First-principles data

When 6H-FeBaO3 is calculated with r²SCAN, the shear modulus G is 79 GPa and the elastic modulus is 199 GPa.
We ran r²SCAN on FeMo2B2 (P4/mbm) and found that its shear modulus G is 188 GPa and its elastic modulus is 463 GPa.
When CuEr4S3 (Cmmm) is calculated with r²SCAN, the shear modulus G is 46 GPa and the elastic modulus is 118 GPa.
When SnMgN2 (I-42d) is calculated with r²SCAN, the shear modulus G is 65 GPa and the elastic modulus is 167 GPa.
We ran r²SCAN on MoPt2-type Pt2V and found that its shear modulus G is 119 GPa and its elastic modulus is 306 GPa.
We ran r²SCAN on Al2MgSiN4 (I-42m) and found that its shear modulus G is 120.5 GPa and its elastic modulus is 301 GPa.
We ran r²SCAN on AlFe8Ta2Ti (P3m1) and found that its shear modulus G is 94 GPa and its elastic modulus is 237 GPa.
When CoGeAs (P21/c) is calculated with r²SCAN, the shear modulus G is 75 GPa and the elastic modulus is 189 GPa.
When AlMnTa (Cmcm) is calculated with r²SCAN, the shear modulus G is 113 GPa and the elastic modulus is 270 GPa.
We ran r2SCAN+U on CrZnF5 (C2/c) and found that its shear modulus G is 35 GPa and its elastic modulus is 88 GPa.
When NaCsS (P4/nmm) is calculated with r²SCAN, the shear modulus G is 12 GPa and the elastic modulus is 30 GPa.
We ran r²SCAN on CaS2H2 (P-3m1) and found that its shear modulus G is 9 GPa and its elastic modulus is 24 GPa.